First-principles data

We ran DFT-r2SCAN on Li6Ba2Cd (P4/mmm) and found that its density is 2.61 g cm⁻³, its formation energy with respect to competing phases is 33 meV per atom, its cohesive energy (E_coh) is 1.68 eV atom⁻¹ and its total density of states (TDOS) at EF is 0.56 per eV per atom. When Mg2SbN3 (C2/m) is calculated with DFT-r2SCAN, the density is 5.49 g cm⁻³, the formation energy with respect to competing phases is -17 meV per atom and the cohesive energy (E_coh) is 3.92 eV atom⁻¹. We ran DFT-r2SCAN on SnAgCa (Pnma) and found that its density is 6.00 g cm⁻³, its formation energy with respect to competing phases is 24 meV per atom, its cohesive energy (E_coh) is 3.28 eV atom⁻¹ and its total density of states (TDOS) at EF is 0.42 per eV per atom. When MoMgBa2N4 (P21) is calculated with DFT-r2SCAN, the density is 5.13 g cm⁻³, the formation energy with respect to competing phases is 16 meV per atom and the cohesive energy (E_coh) is 4.86 eV atom⁻¹. We ran r2SCAN+rVV10 on Sn3IrPO4 (R3) and found that its density is 7.81 g cm⁻³, its formation energy with respect to competing phases is -64 meV per atom and its cohesive energy (E_coh) is 5.27 eV atom⁻¹. When CuK2P (Cmcm) is calculated with DFT-r2SCAN, the density is 2.75 g cm⁻³ and the formation energy with respect to competing phases is -33 meV per atom. We ran DFT-PBEsol on L12 Ir3U and found that its density is 21.12 g cm⁻³ and its total density of states (TDOS) at EF is 0.85 per eV per atom. We ran r2SCAN+rVV10 on Sn2InCl5 (I4/mcm) and found that its density is 4.07 g cm⁻³, its formation energy with respect to competing phases is 20 meV per atom and its cohesive energy (E_coh) is 3.18 eV atom⁻¹. We ran DFT-r2SCAN on SrKSb (P4/nmm) and found that its density is 3.67 g cm⁻³, its formation energy with respect to competing phases is 78 meV per atom and its cohesive energy (E_coh) is 2.64 eV atom⁻¹. When PbIBr (P-6m2) is calculated with rev-vdW-DF2, the density is 6.64 g cm⁻³. When ScBe2B2C (I4/mmm) (no spin) is calculated with DFT-r2SCAN, the density is 2.84 g cm⁻³, the cohesive energy (E_coh) is 5.56 eV atom⁻¹ and the total density of states (TDOS) at EF is 0.296 per eV per atom. Measurements on MgCl2 (R-3m) find a cohesive energy of 246.88 kcal/mol (single crystal, atomization enthalpy at 298.15 K). Measurements on MgCl2 (hexagonal, R-3m) find a density of 2320 kg/m³, or 2.32 g/cm³ (298 K). We ran r2SCAN+rVV10 on magnesium chloride (Pnma) and found that its density is 2.43 g cm⁻³, its formation energy with respect to competing phases is 8 meV per atom and its cohesive energy (E_coh) is 3.70 eV atom⁻¹. When Bi4Ni3KAs (P6/mmm) is calculated with DFT-r2SCAN, the density is 8.17 g cm⁻³, the cohesive energy (E_coh) is 3.03 eV atom⁻¹ and the total density of states (TDOS) at EF is 0.40 per eV per atom. When MgAs2O6 (P-31m) is calculated with DFT-r2SCAN, the density is 5.00 g cm⁻³, the formation energy with respect to competing phases is -49 meV per atom and the cohesive energy (E_coh) is 4.49 eV atom⁻¹. When In4Zr3Sc5N4 (P3m1) is calculated with DFT-PBEsol, the density is 6.24 g cm⁻³ and the total density of states (TDOS) at EF is 0.35 per eV per atom. We ran r2SCAN+rVV10 on GaSrSi (P-6m2) and found that its density is 4.35 g cm⁻³, its formation energy with respect to competing phases is -7 meV per atom, its cohesive energy (E_coh) is 3.83 eV atom⁻¹ and its total density of states (TDOS) at EF is 0.32 per eV per atom. When KBaHg2Pb2 (P-6m2) is calculated with DFT-PBE, the density is 8.14 g cm⁻³, the formation energy with respect to competing phases is 43 meV per atom, the cohesive energy (E_coh) is 1.84 eV atom⁻¹ and the total density of states (TDOS) at EF is 0.50 per eV per atom. In the lab, Ba(IO3)2 (C2/c) shows a density of 5.23 g/cm³ (293 K). We ran optB86b-vdW on barium iodate (Cm) and found that its density is 4.73 g cm⁻³. When silver antimonate (Fd-3m) is calculated with r2SCAN+rVV10, the density is 6.85 g cm⁻³, the formation energy with respect to competing phases is -49 meV per atom and the cohesive energy (E_coh) is 4.10 eV atom⁻¹. We ran r2SCAN+rVV10 on AlGaRu (P4/mmm) and found that its density is 8.00 g cm⁻³, its cohesive energy (E_coh) is 5.05 eV atom⁻¹ and its total density of states (TDOS) at EF is 0.17 per eV per atom. When Cr2LiSbO6 (R3) is calculated with r2SCAN+U, the density is 5.31 g cm⁻³. We ran DFT-r2SCAN on LiMg2In2 (I4/mmm) and found that its density is 4.37 g cm⁻³, its formation energy with respect to competing phases is 40 meV per atom, its cohesive energy (E_coh) is 2.15 eV atom⁻¹ and its total density of states (TDOS) at EF is 0.36 per eV per atom. We ran DFT-r2SCAN on AgBa2F7 (C2/m) and found that its density is 5.11 g cm⁻³, its formation energy with respect to competing phases is 17 meV per atom and its cohesive energy (E_coh) is 4.31 eV atom⁻¹. We ran r2SCAN+rVV10 on potassium trifluorostannate(II) (Pnma) and found that its density is 3.99 g cm⁻³, its formation energy with respect to competing phases is 18 meV per atom and its cohesive energy (E_coh) is 4.14 eV atom⁻¹. When HfLaNS2 (Pnma) is calculated with DFT-r2SCAN, the density is 6.68 g cm⁻³, the formation energy with respect to competing phases is 248 meV per atom and the cohesive energy (E_coh) is 6.21 eV atom⁻¹. When Au2BaKSb2 (P-3m1) is calculated with r2SCAN+rVV10, the density is 7.25 g cm⁻³, the formation energy with respect to competing phases is 14 meV per atom, the cohesive energy (E_coh) is 3.47 eV atom⁻¹ and the total density of states (TDOS) at EF is 0.24 per eV per atom. When BiHgK2 (I4/mmm) is calculated with DFT-r2SCAN, the density is 5.73 g cm⁻³, the formation energy with respect to competing phases is 90 meV per atom, the cohesive energy (E_coh) is 1.48 eV atom⁻¹ and the total density of states (TDOS) at EF is 0.15 per eV per atom. When Bi2CaLi2 (I4/mmm) is calculated with r2SCAN+rVV10, the density is 6.10 g cm⁻³, the cohesive energy (E_coh) is 2.75 eV atom⁻¹ and the total density of states (TDOS) at EF is 0.286 per eV per atom. When Sr4Se3S (R-3m) is calculated with r2SCAN+rVV10, the density is 4.35 g cm⁻³, the formation energy with respect to competing phases is 4 meV per atom and the cohesive energy (E_coh) is 4.78 eV atom⁻¹. We ran r2SCAN+rVV10 on Cs2As4O7 (Pmma) and found that its density is 3.77 g cm⁻³, its formation energy with respect to competing phases is 32 meV per atom and its cohesive energy (E_coh) is 4.10 eV atom⁻¹. When Ba2FeTaO6 (P4/mmm) is calculated with DFT-r2SCAN, the density is 7.50 g cm⁻³, the formation energy with respect to competing phases is 13 meV per atom and the cohesive energy (E_coh) is 6.28 eV atom⁻¹. We ran DFT-r2SCAN on KCd6P7O24 (P21/m) and found that its density is 4.48 g cm⁻³, its formation energy with respect to competing phases is -1 meV per atom and its cohesive energy (E_coh) is 4.79 eV atom⁻¹.